crystal & symmetry & system & method & remark & result \\
\hline
MgCdInBi & #47 & -0.8% uniaxial deformation along [001] & r²SCAN+SOC & - & cell volume per atom 26 Å3/atom \\
Ag$_2$ZrSeTe$_2$ & #36 & - & DFT (PBEsol) & without LO-TO splitting & highest-frequency Γ mode without LO–TO splitting 262 1/cm \\